CoPt2RuSi4 (Pm); SevenNet-0 (machine-learned potential); G_VRH 44.53 GPa; modulus of elasticity (Hill average) 121.5 GPa; isotropic Poisson ratio (VRH) 0.364; speed of sound (longitudinal, polycrystalline) 4.606 km s⁻¹; v_t (polycrystal) 2.127 km s⁻¹; Debye temperature from elastic wave velocities 296.2 K